First-principles data

We ran r2SCAN on Al1 Bi1 Ga1 Li1 Mg1 Pb1 (P3, #143) and found that its net magnetic moment is 0.00 μB/atom.
We ran r2SCAN+U on Mo1 O4 P1 (Imma, #74) and found that its net magnetic moment is 0.00 μB/atom.
When Fe1 Ni2 Si3 V3 (Amm2, #38) is calculated with r2SCAN, the net magnetic moment is 0.00 μB/atom.
When Ag1 Ge1 Sb2 (Cc, #9) is calculated with r2SCAN+rVV10, the net magnetic moment is 0.00 μB/atom.
When Cs1 Fe1 O4 Si1 (P6$_{3}$, #173) is calculated with r2SCAN, the net magnetic moment is 0.00 μB/atom.
We ran r2SCAN+rVV10 on O4 Si1 Sn1 (C2, #5) and found that its net magnetic moment is 0.00 μB/atom.
We ran r2SCAN on As1 Cs3 F9 In1 Mn3 (P-42$_{1}$m, #113) and found that its net magnetic moment is 0.00 μB/atom.
When Al2 Si2 Zn1 (P4$_{2}$/nmc, #137) is calculated with r2SCAN, the net magnetic moment is 0.00 μB/atom.
When Cu3VS3 (P-1) is calculated with r2SCAN+rVV10, the net magnetic moment is 0.00 μB/atom.
We ran r2SCAN on Co1 Se1 Y2 (Cmcm, #63) and found that its net magnetic moment is 0.00 μB/atom.
When RbKPt (P63/mmc) is calculated with r2SCAN, the net magnetic moment is 0.00 μB/atom.
We ran HSEsol on K2 Na6 Rb1 Sb3 (P-3m1, #164) and found that its net magnetic moment is 0.00 μB/atom.
When MgAl2TiO6 (P63mc) is calculated with r2SCAN, the net magnetic moment is 0.00 μB/atom.
We ran r2SCAN on Ga2Sn2O5 (Pbcn) and found that its net magnetic moment is 0.00 μB/atom.
When As3 In1 Pd3 (Pca2$_{1}$, #29) is calculated with r2SCAN+rVV10, the net magnetic moment is 0.00 μB/atom.
When Au1 Se2 V1 (P2$_{1}$/m, #11) is calculated with r2SCAN+rVV10, the net magnetic moment is 0.00 μB/atom.
We ran r2SCAN+rVV10 on La1 Sb1 Te3 (P2$_{1}$, #4) and found that its net magnetic moment is 0.00 μB/atom.
We ran r2SCAN on Ba5CAs2 (P1) and found that its net magnetic moment is 0.00 μB/atom.
When Hf1 O5 Ti2 (Cmcm, #63) is calculated with r2SCAN+U, the net magnetic moment is 0.00 μB/atom.
When Ga1 Pd1 S3 (Pbam, #55) is calculated with r2SCAN+rVV10, the net magnetic moment is 0.00 μB/atom.
We ran r2SCAN on Nb2 Ni3 P4 (Pnma, #62) and found that its net magnetic moment is 0.00 μB/atom.
When La2 Nb1 O5 (P2$_{1}$/c, #14) is calculated with r2SCAN, the net magnetic moment is 0.00 μB/atom.
We ran r2SCAN on Ga3 Mn1 Ni2 (P-3m1, #164) and found that its net magnetic moment is 0.00 μB/atom.
We ran r2SCAN+rVV10 on antimony(III) oxide (Fd-3m, #227) and found that its net magnetic moment is 0.00 μB/atom.
When Cu$_{3}$Si$_{4}$O$_{10}$(OH)$_{2}$·H$_{2}$O (P1, #1) is calculated with r2SCAN+U+rVV10 (remark: the magnetic order is undecided), the net magnetic moment is 0.04 μB/atom.
When B3 Ta5 (I4/mcm, #140) is calculated with r2SCAN, the net magnetic moment is 0.00 μB/atom.
When Al1 Co3 Fe1 Ga1 Sc1 Ti1 (R3m, #160) is calculated with r2SCAN, the net magnetic moment is 0.00 μB/atom.
When molybdenum tetrasulfide (Cmmm, #65) is calculated with rev-vdW-DF2, the net magnetic moment is 0.00 μB/atom.
When In1 S1 Sb1 (R-3m, #166) is calculated with r2SCAN+rVV10, the net magnetic moment is 0.00 μB/atom.
When Ba1 Hf15 O31 (P1, #1) is calculated with r2SCAN, the net magnetic moment is 0.00 μB/atom.
We ran r2SCAN on Ga1 N5 Zr3 (P2$_{1}$/c, #14) and found that its net magnetic moment is 0.00 μB/atom.
When antifluorite dirhodium phosphide is calculated with r2SCAN, the net magnetic moment is 0.00 μB/atom.